Computed values

compound & case & method & interatomic distance R(Nb-I) for the bond cleaved during the reaction [Å] & Nb-I Mayer bond order (bond broken by the reaction) & r(Si–I) for the bond made in the reaction [Å] & silicon-iodine bond order from Mayer analysis for the bond that the reaction forms \\
\hline
the reactant complex of the gas-phase abstraction NbI5 + SiCl3 → NbI4 + SiCl3I & doublet & ωB97X-D3(BJ) & 2.64 & 1.22 & 3.60 & 0.06 \\